DFT results

| Compound | Space group | Method | Result |
|---|---|---|---|
| Sn2Si6C5Ge3 | Pm, #6 | r²SCAN | density of electronic states g(E) within roughly 0.4 eV on either side of the Fermi level 0.152 states/eV per atom |
| MnFe3Se4 | P-42m | GGA-PBEsol | density of electronic states g(E) within roughly 0.4 eV on either side of the Fermi level 0.968 states/eV per atom; spin polarisation in the vicinity of the Fermi level -27.69 %; highest spin moment of any atom 2.284 μB |